Computed values

At the rVV10 level, LiNbO3-type TiFeO3 shows a maximum spin magnetic moment on a single atom of 3.251 μB. Measurements on TiFeO3 (ilmenite, R-3) find an ordered moment of 4 μB (for Fe).
At the PBEsol level, In3GaP2Sb2 (No. 25) shows a shear modulus (VRH average) of 26.28 GPa, a modulus of elasticity (Hill average) of 67.99 GPa, a Hill-averaged Poisson ratio of 0.294, an empirically predicted hardness H_V of 3.968 GPa, an isotropic aggregate V_P of 4.128 km s⁻¹ and an isotropic aggregate V_S of 2.231 km s⁻¹.
According to PBEsol, L10 manganese aluminum (-1.6% biaxial strain in the (110) plane) has a volume of 13 Å^3/atom.
According to HSE06, PdSi2 (No. 225) has a mean density of states in a window of roughly ±0.2 eV centred on E_F of 0.252 states/eV per atom and a mean Fermi velocity ⟨v_F⟩ of 8.957 10⁵ m/s.
At the PBEsol level, GaAl4N2As3 (No. 160) (+1.5% biaxial strain in the (0001) plane) shows a volume of 18 Å^3/atom.
According to PBEsol, MgAsSe2Br (No. 12) (remark: without LO-TO splitting) has a highest phonon wavenumber at q = 0 (without LO–TO splitting) of 294 cm⁻¹.
According to PBEsol, CuPSe (No. 62) has a bulk modulus K of 81 GPa.
According to optB86b-vdW, ScIr2CuB2 (Cmmm) (remark: doubtful: it includes the strain energy of another functional's geometry) has a ΔH_f of -0.4 eV atom⁻¹.
At the PET-MAD-S 1.6 (machine-learned potential) level, ZrHfN2 (Pmmn) shows a bulk modulus K of 215 GPa.
According to PET-OMat-S (machine-learned potential), Sn2GeSi7 (No. 44) has a shear modulus (VRH average) of 42.64 GPa, a modulus of elasticity (Hill average) of 106.3 GPa, a Hill-averaged Poisson ratio of 0.246, an empirically predicted hardness H_V of 6.439 GPa, an isotropic aggregate V_P of 5.936 km s⁻¹ and an isotropic aggregate V_S of 3.445 km s⁻¹.
According to optB88-vdW, KBa2AgBr6 (No. 146) has a calculated bandgap energy of 3.1 eV.
According to r²SCAN+D3(BJ), SbInSe2Te (No. 8) (on the lattice of SbGaSe2Te) has an average nearest-neighbor distance of 2.747 Å and an average nearest-neighbor distance at the 5-coordinate In site of 2.780 Å.
At the r²SCAN+D3(BJ) level, RhScBr6 (No. 5) (on the lattice of RhAlBr6) (remark: without LO-TO splitting) shows a highest phonon wavenumber at q = 0 (without LO–TO splitting) of 282 cm⁻¹.
At the r2SCAN level, Zr3V3SiAs2 (P-62m) shows a density of 6.678 g/cm^3, an average nearest-neighbor distance of 2.623 Å, a unit-cell parameter a of 6.944 Å, a unit-cell parameter c of 3.599 Å and an average nearest-neighbor distance at the 12-coordinate V site of 2.870 Å.
According to HSE06, LiMg3Ge8 (R-3m) has a volume of 21 Å^3/atom.
At the PBEsol level, AgHgPSe4 (No. 7) shows a ΔH_f of -0.1 eV atom⁻¹.